| compound | system | theory | remark | result |
|---|---|---|---|---|
| Ir(111) with a quarter monolayer of O adsorbed at fcc hollows in a (2×2) pattern | N atom (bonded to 2 C and Hf; N-C 1.45 Å, N-Hf 2.09 Å) of intact adsorbed HfCp(NMe2)3, areal coverage of 0.98 per square nanometer | r²SCAN ΔSCF on r²SCAN+rVV10 geometries | its lab check passed, but had no case like this; the hole is probably overscreened in this small cell; a charge-transfer final state, so the main line may lie higher | N 1s core-electron binding energy (CEBE) from E$_{F}$ on a scale anchored to one measured line 397.27 eV |
| sandwich of non-crystalline HfO$_{2}$ between TiN(001) slabs (oxygen content raised by 5.2 atoms per nm²) | N atom (bonded to 5 Ti at 2.10 to 2.20 Å and 1 Hf at 2.66 Å; in the electrode's outer plane) in a stack | PBEsol ΔSCF on r²SCAN geometries | atoms' shifts narrowly missed their lab check; one small model of the interface; the stack has a lower, rebuilt form | BE(N 1s) from the Fermi level after calibration against a single measured line 396.84 eV; N 1s binding energy shift relative to the average peak position in the electrode interior -0.66 eV; initial-state contribution to the N 1s core-level shift relative to the mean line inside the electrode -0.54 eV; core-hole screening contribution to the N 1s binding energy shift from the average line position inside the electrode -0.12 eV |
| (111)-oriented TiN with O on every N site of the next growth layer and H attached to one of every three such O atoms | N atom (in C4H12N, which has no bond to the surface; bonded to 3 H and C; donating 2 H bonds to O) of reacted BuNH2 (turned into C4H12N (with H from the slab, with no bond to the surface)), areal coverage of 1.08 per square nanometer | r²SCAN ΔSCF on r²SCAN+rVV10 geometries | its lab check passed, but had no case like this; an idealized termination; other products may be lower; the hole is probably overscreened in this small cell; a charge-transfer final state, so the main line may lie higher | N 1s core-electron binding energy (CEBE) from E$_{F}$ on a scale anchored to one measured line 402.37 eV; XPS chemical shift of N 1s from the substrate component 5.15 eV; core-hole screening contribution to the N 1s BE shift relative to the substrate signal 2.46 eV |
| AlN(10$\bar{1}$0) with coadsorbed NH$_{2}$ and H, one on each first-layer Al and N atom, respectively | surface N atom (bonded to 2 H and Al, and to Al of the adsorbate; donating 2 H bonds to N; level with the adsorbate-free surface's top heavy atom) beside the adsorbed product of the step N-H* + AlCl3 → N-AlCl2* + HCl, areal coverage of 1.08 per square nanometer | r²SCAN ΔSCF on r²SCAN+rVV10 geometries | its lab check passed, but had no case like this; the product may have lower forms | N 1s XPS peak position on a binding-energy scale zeroed at the adsorbate-free surface's vacuum level and calibrated with one measured line 402.87 eV; XPS chemical shift of N 1s from the substrate component 2.00 eV; initial-state component of the N 1s binding energy shift with respect to the substrate line 0.99 eV; core-hole screening contribution to the N 1s BE shift relative to the substrate signal 1.01 eV |
| hydroxylated monoclinic HfO2(-111), with 2.3 terminal OH and 2.3 bridging OH per nm² | N atom (in C8H25N4Sn; bonded to 2 C and Sn) of reacted Sn(NMe2)4 (turned into C8H25N4Sn (with H from the slab, on Hf and O)), coverage 0.76 per nm² | HSE06 ΔSCF on r²SCAN+rVV10 geometries | its lab check passed, but had no case like this; other products may be lower | N 1s XPS peak position on a binding-energy scale zeroed at the adsorbate-free surface's vacuum level and calibrated with one measured line 403.23 eV |
| (0001)-oriented β-Si$_{3}$N$_{4}$ with surface concentrations of 6.0 × 10¹⁴ NH$_{2}$/cm² and 6.0 × 10¹⁴ NH/cm² | N atom (in C6H23HfN6Ti; bonded to 2 C and Ti; one of 3 alike) of the adsorbed product of the step Hf-N-H* + Ti(NMe2)4 → Hf-N-Ti(NMe2)3* + HNMe2 (earlier: HfCl4 binds at N-H and loses Cl as HCl, then NH3 replaces the grafted group's Cl with NH2, releasing HCl (three times)), areal coverage of 0.67 per square nanometer | r²SCAN ΔSCF on r²SCAN+rVV10 geometries | its lab check passed, but had no case like this; the product may have lower forms | N 1s XPS peak position on a binding-energy scale zeroed at the adsorbate-free surface's vacuum level and calibrated with one measured line 400.98 eV; XPS chemical shift of N 1s from the substrate component 0.56 eV; initial-state component of the N 1s binding energy shift with respect to the substrate line 0.36 eV; core-hole screening contribution to the N 1s BE shift relative to the substrate signal 0.20 eV |
| (101) face of alpha-cristobalite SiO$_{2}$ carrying 4.9 hydroxyls per square nanometre as single silanols | N atom (in C6H20Hf2N3O3; bonded to 2 C and Hf; one of 3 alike) of the adsorbed product of the step Hf-O-H* + Hf(NMe2)4 → Hf-O-Hf(NMe2)3* + HNMe2 (earlier: HfCl4 binds at O-H and loses Cl as HCl, then H2O replaces the grafted group's Cl with OH, releasing HCl (three times)), areal coverage of 0.61 per square nanometer | r²SCAN ΔSCF on r²SCAN+rVV10 geometries | its lab check passed, but had no case like this; the product may have lower forms | N 1s XPS peak position on a binding-energy scale zeroed at the adsorbate-free surface's vacuum level and calibrated with one measured line 402.93 eV |
| clean c-TaN(100) with a distorted structure | N atom (in N2; bonded to N) of reacted N2O (split into N2 (on Ta) and O (on Ta)), areal coverage of 0.65 per square nanometer | PBEsol ΔSCF on r²SCAN+rVV10 geometries | its lab check passed, but had no case like this; the thin slab distorts; the surface is metastable, as it has a lower form; the slab is probably too thin, so it may be 0.4 eV off; other products may be lower | N 1s core-electron binding energy (CEBE) from E$_{F}$ on a scale anchored to one measured line 399.16 eV; XPS chemical shift of N 1s from the substrate component 0.52 eV |
| gaseous isopropylamine (iPrNH2) | N atom (bonded to 2 H and C), gas phase, single molecule | r²SCAN ΔSCF on r²SCAN+rVV10 geometries | - | N 1s XPS binding energy on the vacuum scale with single-line experimental calibration 404.68 eV; ΔE$_{B}$(N 1s) relative to N bound to 3 H in NH$_{3}$(g) -0.84 eV; N 1s binding-energy shift excluding final-state relaxation, relative to N coordinated to 3 H in gaseous NH$_{3}$ -0.03 eV; final-state term of ΔBE(N 1s) vs. gas-phase NH$_{3}$ (reference N bonded to 3 H) -0.81 eV |
| clean W(110) | N atom (in C2H6N; bonded to 2 C, and to 2 W of the surface; one of 2 alike) of reacted Sn(NMe2)4 (split into C4H12N2Sn (on W) and 2 × C2H6N (on W)), areal coverage of 0.88 per square nanometer | r²SCAN ΔSCF on r²SCAN+rVV10 geometries | its lab check passed, but had no case like this; other products may be lower | N 1s core-electron binding energy (CEBE) from E$_{F}$ on a scale anchored to one measured line 398.54 eV |
| GaN(10$\bar{1}$0) with coadsorbed NH$_{2}$ and H, one on each first-layer Ga and N atom, respectively | - | PBEsol ΔSCF on r²SCAN+rVV10 geometries | its lab check passed, but had no case like this | E$_{B}$(N 1s) (interior site ~6 Å deep, E$_{vac}$ = 0, calibrated to one experimental line) 401.23 eV |
| Si(100)-2×1 surface saturated with H–Si–Si–OH dimers, all oriented the same way within a row | N atom (in C9H24HfN3; bonded to 2 C and Hf; one of 3 alike) of the adsorbed product of the step O-H* + Hf(NEtMe)4 → O-Hf(NEtMe)3* + HNEtMe, areal coverage of 0.85 per square nanometer | HSE06 ΔSCF on r²SCAN+rVV10 geometries | its lab check passed, but had no case like this; the product may have lower forms | N 1s XPS peak position on a binding-energy scale zeroed at the adsorbate-free surface's vacuum level and calibrated with one measured line 402.50 eV |
| fluorinated α-Al2O3(0001), with 15.3 bridging F per nm² | N atom (in NH; bonded to H, and to F and 2 Al of the surface) of reacted NH (turned into FHN (with F from the slab, on Al)), coverage 0.73 per nm² | PBEsol ΔSCF on r²SCAN+rVV10 geometries | its lab check passed, but had no case like this; other products may be lower | N 1s XPS peak position on a binding-energy scale zeroed at the adsorbate-free surface's vacuum level and calibrated with one measured line 406.82 eV |
| clean Ru(0001) | N atom (in C6H14N; bonded to 2 C, and to Ru of the surface) of the adsorbed product of the step SiH3(NiPr2) → SiH3* + NiPr2*, areal coverage of 0.99 per square nanometer | RPBE ΔSCF on r²SCAN+rVV10 geometries | its lab check passed, but had no case like this; the product may have lower forms | N 1s core-electron binding energy (CEBE) from E$_{F}$ on a scale anchored to one measured line 397.23 eV |
| Mo(110), with half a layer of O in threefold hollows (2×1) | N atom (bonded to 3 H, and to Mo of the surface) of intact adsorbed NH3, coverage 0.89 per nm² | RPBE ΔSCF on r²SCAN+rVV10 geometries | - | N 1s core-electron binding energy (CEBE) from E$_{F}$ on a scale anchored to one measured line 400.29 eV |
| amorphous HfO$_{2}$/amorphous SiO$_{2}$ stack sandwiched between TiN(001) electrodes with 1.7 additional oxygen atoms/nm² | N atom (bonded to 6 Ti at 2.00 to 2.21 Å; bonded to the added Ti; in the electrode's outer plane against the amorphous HfO2) at Ti on Hf's site (2.1 Å into the amorphous HfO2 from the electrode's outer plane) in a stack | LAK ΔSCF on r²SCAN geometries | atoms' shifts narrowly missed their lab check; one small model of the interface; includes a wider rearrangement of the stack | BE(N 1s) from the Fermi level after calibration against a single measured line 397.28 eV; N 1s XPS chemical shift from the mean line of the electrode interior in the defect-free stack 0.16 eV |